[optB88-vdW//rev-vdW-DF2] elementary step SiH2Cl2* → SiHCl2* + H* on CoSi(100) (Co/Si termination, Cl precoverage 8.5 nm⁻²), surface cell area 1.17 nm² (remark: the same calculation in rev-vdW-DF2 missed its lab check on clean surfaces' barriers; the surface itself rearranges; it may split as it lands; getting through the layer probably has a higher barrier; the top lies below the separated reactants or products): activation barrier from the adsorbed reactant = 1.12 eV
[r²SCAN+rVV10//PBE0-D3(BJ)] gas-phase reaction SiI3OCH(CH2N(CH3)2)(CH3) → SiI3OCH(CH2NCH3)(CH3) + CH3 (remark: not checked against measurements; a species has a lower, rearranged form): reaction enthalpy at 298 K = 258.4 kJ/mol
[r²SCAN+rVV10] SiMe3(OMe) adsorbed on bare CoSi2(111), ending in a Si-Co-Si trilayer, coverage 0.91 per nm², intact: deformation energy of the surface = 0.07 eV, deformation energy of the adsorbate = 0.32 eV, interaction energy of the deformed adsorbate and surface = -1.12 eV, nonlocal dispersion term of the adsorption energy = -0.47 eV
[r²SCAN+rVV10] vacuum-separated ZrO2 (101) slab containing 8 cation planes and constructed from the non-centrosymmetric orthorhombic structure (space group Pca2_1), polar axis: c, biaxial strain: +3%, adsorbates per 39 Å² cell: 1 OH⁻ (positive face) + 1 H⁺ (negative face) (remark: not checked against measurements): change from the bulk in the spacing between cation layers 1 and 2 (counted from the polarization's positive face) = -25.1 %, change from the bulk in the spacing between cation layers 2 and 3 (counted from the polarization's positive face) = 10.9 %, change from the bulk in the spacing between cation layers 3 and 4 (counted from the polarization's positive face) = -3.5 %, change from the bulk in the spacing between cation layers 4 and 5 (counted from the polarization's positive face) = 2.2 %, change from the bulk in the spacing between cation layers 5 and 6 (counted from the polarization's positive face) = -2.6 %, change from the bulk in the spacing between cation layers 6 and 7 (counted from the polarization's positive face) = 6.3 %
[ωB97M-V//r²SCAN+rVV10] otherwise H-covered 4H-SiC(000-1), reaction NH3(g) → NH2* + H* (dissociative adsorption) at two neighbouring top atoms (bare C and bare C), 0.98 nm² cell (remark: not checked against measurements): adsorption energy before reaction (negative if bound) = -1.38 eV, reaction energy (from the separated reactants to the product) = -3.39 eV
[RPBE + harmonic transition-state theory on rescaled rev-vdW-DF2 geometries and vibrations] outward N diffusion at RuAl(100) (Al-terminated), 1.4 N atoms/nm², from the most stable subsurface site within 2.15 Å of the surface to the most stable surface site (remark: not checked against measurements): log10 of the rate constant in s⁻¹ (200 °C) = 4.1, log10 of the rate constant in s⁻¹ (300 °C) = 5.7, log10 of the rate constant in s⁻¹ (400 °C) = 6.8
[LAK on r²SCAN geometries] 3C-SiC (space group F-43m) doped with 3.0×10²¹ cm⁻³ Sb occupying 6.25% of the C sites, neutral dopants on a regular lattice, r2SCAN cell of the dopant-free crystal, SOC off (remark: not checked against measurements): mean energy of the Sb p level in the valence band (above the valence band edge) = -0.59 eV, bottom of the Sb p level in the valence band (above the valence band edge) = -1.13 eV, top of the Sb p level in the valence band (above the valence band edge) = -0.08 eV, filling of the Sb p level in the valence band = 100 %, share on Sb of the Sb p level in the valence band = 35 %
[rev-vdW-DF2] Ti_4 on graphene, lowest-energy structure found, unreacted with the surface (remark: the same calculation in r2SCAN+rVV10 missed its lab check): binding energy per atom against isolated adatoms (positive if bound) = 1.56 eV, energy to detach one atom as an isolated adatom = 2.13 eV, energy per atom relative to the bulk metal = 2.05 eV, binding energy per atom against free atoms (positive if bound) = 3.34 eV, energy to split into adsorbed clusters of 2 and 2 atoms = 2.43 eV
[PBEsol on HSE06 geometries] rutile SnO2 (P42/mnm), Al on Sn's site, charge 0, spin 1/2, about C2v symmetry, nucleus: Sn with 6 O at 2.06 to 2.09 Å, 4.14 Å from the atom with the most spin, mean of 4 alike (remark: the isotropic part lacks core polarization): isotropic ¹¹⁹Sn hyperfine coupling a = 26.8 MHz, axial ¹¹⁹Sn hyperfine coupling b (A∥ = a + 2b) = -0.40 MHz
[PBEsol on HSE06 geometries] beta-trisilicon tetranitride, interstitial Ta, charge -2, spin 1/2, about C1 symmetry, nucleus: Si with 4 N at 1.73 to 1.76 Å, 3.51 Å from the atom with the most spin (remark: a lower, rearranged state exists; the isotropic part lacks core polarization): isotropic ²⁹Si hyperfine coupling a = -9.43 MHz, axial ²⁹Si hyperfine coupling b (A∥ = a + 2b) = -0.27 MHz
[ωB97M-V//ωB97X-D3(BJ)] gas-phase dissociation OAc⁺ (rearranged) → CO2⁺ + CH3, parent molecule: the neutral radical of the acetato ligand (remark: not checked against measurements): dissociation energy at 0 K = 5.46 eV
[HSE06 hybrid DFT] Si vacancy near the SiO2/4H-SiC interface, with SiO2 on both polar faces, in 4H-SiC, 3.2 Å from interface 1 on the Si face (0001) facing SiO2, bonded to 4 C (remark: one site in one model; shallow levels aren't counted; the defect moves or rebonds away from this site): stable charge with the Fermi level at the VBM of 4H-SiC = 2 e, stable charge with the Fermi level at the CBM of 4H-SiC = -3 e
[PBE0-D3(BJ)//ωB97X-D3(BJ)] gaseous B(tBu)Cl2, name: (tert-butyl)dichloroborane (remark: not checked against measurements): adiabatic electron affinity = 0.28 eV, anion vertical detachment energy = 1.32 eV
[r²SCAN+rVV10] vacuum-separated Hf0.5Zr0.5O2 (111) slab containing 4 cation planes and constructed from the non-centrosymmetric orthorhombic structure (space group Pca2_1), polar c axis, layer-by-layer Hf/Zr ordering, no adsorbates (remark: not checked against measurements; the k-mesh can miss a band edge): ionisation energy (polarization's positive face) = 5.72 eV, ionisation energy (polarization's negative face) = 7.22 eV, electron affinity (polarization's positive face) = 2.50 eV, electron affinity (polarization's negative face) = 4.01 eV, calculated band gap (counting any surface states) = 3.21 eV
[ωB97M-V//ωB97X-D3(BJ)] gas-phase EI fragmentation CF3 + e⁻ → [CF2]⁺ + F + 2e⁻ (remark: not checked against measurements): thermochemical threshold energy at 0 K = 14.93 eV
[optB88-vdW on rev-vdW-DF2 geometries] bare Ru(0001), ordered monolayer of the thiol C2H6S (R-SH → RS* + ½ H2, R = ethyl), 3.97 molecules per nm², 1 per cell (remark: this kind of calculation missed its lab check; such changes were mostly too negative; noisy by about 0.05 eV): change in work function on coating = -2.20 eV
[HSE06 hybrid DFT] vacant O site in low-density amorphous InGaZnO4 (mass density 5.24 g/cm³), EF − E_CBM = 0, Δμ = 0 with respect to ½O2 (remark: a learned potential made the glass; not checked against measurements): standard deviation over sites of the formation energy (charge +2) = 0.66 eV, standard deviation over sites of the formation energy (charge 0) = 0.41 eV
[transition-state theory on optB88-vdW//r²SCAN+rVV10] a-Al2O3 (7.2 OH/nm²), reaction [C5H7O2]* + HfCl4 → Cl* + [C5H7O2]HfCl3* at a full inhibitor layer of acetylacetone (enol) (bound by Hacac + OH* → C5H7O2* + H2O; 3.6 per nm²), 10 Pa gas pressure, 1.11 nm² cell (remark: not checked against measurements; a product has no bond to the surface, and might desorb; an unconfirmed saddle; one patch of a glass that a learned potential made; the slab has a lower form; with estimated vibrations): log10 of the net rate per site in s⁻¹, ignoring competing reactions (150 °C) = -3.7, log10 of the net rate per site in s⁻¹, ignoring competing reactions (250 °C) = -0.5, log10 of the net rate per site in s⁻¹, ignoring competing reactions (350 °C) = 1.3
[PBEsol ΔSCF on r²SCAN geometries] alpha-quartz silicon dioxide, defect pair of a Sn-on-Si substitution and a P-on-Si substitution, charge +1, atom: P with 4 O at 1.52 to 1.54 Å, part of the defect (remark: such values missed their lab check, which had only other elements): core-level P 2p binding-energy shift (relative to P on Si's site at charge +1) = -0.34 eV
[r²SCAN-D4/SMD//B3LYP-D4] F⁻-promoted Si–O bond hydrolysis of the SiO2 cluster model Si(OH)F2-OSiH3 in water, with 3 extra explicit water molecules and 1 M etchant, via an associative route (remark: this method missed its lab check): Gibbs energy barrier at 25 °C (largest rise from the reactants or any minimum reached first, even off the path) = 56.5 kJ/mol, log10 of the Eyring rate per bond in s⁻¹ (25 °C, 1 mol/L of etchant) = 2.9
[r²SCAN+rVV10] a free-standing (111) film of 5 cation layers cut from polar orthorhombic (Pca21) HfO2, polar axis c, with 2 × (OH⁻ added on the positive face and H⁺ added on the negative face) per 45 Å² cell (remark: not checked against measurements): effective coordination number in cation layer 1 (counted from the polarization's positive face) = 6.0, effective coordination number in cation layer 2 (counted from the polarization's positive face) = 6.8, effective coordination number in cation layer 3 (counted from the polarization's positive face) = 6.8, effective coordination number in cation layer 4 (counted from the polarization's positive face) = 6.7, effective coordination number in cation layer 5 (counted from the polarization's positive face) = 6.0
[PBE0-D3(BJ)] the gas-phase reaction [SrEt2]2 → 2 SrEt2 (remark: not checked against measurements): dissociation enthalpy at 298 K = 231.1 kJ/mol, reaction entropy at 298 K and 1 bar = 178 J/(mol K)
[r²SCAN-D4//ωB97X-D3(BJ)] gas-phase reaction HfCl4 + cyclo[CH2SiH2CH2SiH2] → Hf(CH2SiH2CH2SiH2Cl)Cl3, second reactant: a molecular model of a carbosilane ring of two Si; surface modeled: a low-k organosilicate (remark: not checked against measurements; the new group bends back onto the metal, which a surface may not allow; the bond is only partly broken in the product): reaction enthalpy at 298 K = -15.8 kJ/mol
[DFT-LDA] defective SrTiO3 in the perovskite structure with 1 Sr vacancy and 2 Ti-site Ta per 8 f.u., lowest in energy of the arrangements tried, cell shape and volume relaxed, space group P2 (remark: not checked against measurements): calculated band gap = 1.97 eV
[RPBE//rev-vdW-DF2] Ta(CH3)3Cl adsorbed on the Al-terminated Al3Ta(110) surface (remark: the same calculation in rev-vdW-DF2 missed its lab check): formation energy (against Ta(s), CH4(g), HCl(g) and H2(g)) = 1.55 eV
[PBEsol on rescaled r²SCAN geometries] copper (Cu) (No. 225), freestanding 5.06 nm thick membrane with (110) surface orientation, made, 40-layer slab at 300 K, current in the [001] direction (remark: not checked against measurements): ballistic conductance per width = 64.7 G₀/nm, ballistic conductance per cross-sectional area = 0.995 ×10¹⁵ S/m², ratio to the bulk's ballistic conductance per area = 0.889, ratio to the bulk's conductivity (at the same constant relaxation time) = 0.815
[r2SCAN meta-GGA] ZnO (P63mc) with H on 2.78% of the O sites (1.2×10²¹ cm⁻³), periodic array of neutral dopants, at the undoped r2SCAN lattice, site symmetry 3m, no spin-orbit coupling (remark: not checked against measurements; another form is close in energy, and other methods may prefer it): Fermi level above the conduction band edge (undoped host with as many electrons in jellium) = 1.222 eV
[r²SCAN ΔSCF on r²SCAN+rVV10 geometries] AlN(10-10) with 1 ML of OH on Al and 1 ML of H on N (1 ML = one per top-layer atom of that element), Si atom (in C3H9Si; bonded to 3 C, and to O of the surface) of the adsorbed product of the step O-H* + SiMe3(NMe2) → O-SiMe3* + HNMe2, surface coverage 1.08 nm⁻² (remark: not checked against measurements; the surface is metastable, as it has a lower form; the product may have lower forms): core-level Si 2p3/2 binding-energy shift (relative to Si bonded to N and 3 C in gaseous SiMe3(NMe2)) = -0.39 eV, initial-state part of the Si 2p3/2 shift (relative to Si bonded to N and 3 C in gaseous SiMe3(NMe2)) = 0.38 eV, final-state (screening) part of the Si 2p3/2 shift (relative to Si bonded to N and 3 C in gaseous SiMe3(NMe2)) = -0.77 eV
[HSE06 on r²SCAN geometries] gallium zinc oxide (amorphous, 1 Ga per 5 Zn), Zn atom (neighbours O at 1.91, 1.92 and 1.97 Å; nearest metal Ga at 2.76 Å; 1.77 Å from the defect) at an O vacancy (charge +1; the missing O was bonded to 2 Ga and 1 Zn; nearest metals Ga at 1.6 Å, Zn at 1.8 Å, Ga at 2.1 Å, Zn at 3.4 Å and Zn at 3.4 Å) (remark: not checked against measurements; a learned potential made the glass; the isotropic part lacks core polarization; this form is never the stable one in HSE06): isotropic ⁶⁷Zn hyperfine coupling = 61.6 MHz, principal ⁶⁷Zn hyperfine value (smallest in size) = 48.4 MHz, principal ⁶⁷Zn hyperfine value (middle in size) = 54.8 MHz, principal ⁶⁷Zn hyperfine value (largest in size) = 81.5 MHz
[CCSD(T)//PBE0-D3(BJ)] gas-phase reaction Fe(CO)4(OH2) → Fe(CO)4 + H2O (remark: a ground state's spin is unsure; a large T1 diagnostic): bond dissociation enthalpy at 298 K = 69.6 kJ/mol
[RPBE//rev-vdW-DF2] CH2N* on Si-terminated TiSi(210) (cell axes b < c < a) (remark: the same calculation in rev-vdW-DF2 missed its lab check): formation energy (against CH4(g), NH3(g) and H2(g)) = 1.51 eV
[RPBE] interfacial Ti at coincident Ru(0001)/TaN(0001) (WC type, Ta-terminated), one solute per 1.01 nm² of interface, lattice-matched at 16:13 surface cells with a 13.9° twist, mismatch strain of 2.2% and 2.2% taken up by TaN (remark: not checked against measurements; an idealized interface, with no sites tried inside the TaN): segregation energy from a substitutional site in bulk Ru (negative if bound) (most stable site) = -0.20 eV